Calculations on a defect pair of a Sn-on-Ge substitution and an interstitial H atom (Sn_Ge–Hᵢ) in zinc-blende Si₀.₅Ge₀.₅ (F4̄3m) (an ordered alloy) with HSE06 (remark: Sn_Ge(0) can rearrange into a lower defect) yield a binding energy (positive if they attract) (Sn_Ge(0) + H_i(-1) → Sn_Ge–H_i(-1)) of 0.10 eV.